DFT results

According to r2SCAN meta-GGA, the C_Ge-S_Ge associate in alpha-germanium (at the measured lattice, charge +1, C3v symmetry) has an average C–Ge bond length (3 bonds of the defect C, 64-site supercell, single k-point) of 1.995 angstrom, an average S–Ge bond length (3 bonds of the defect S, 64-site supercell, single k-point) of 2.409 angstrom and a net μ_spin of 1 μB.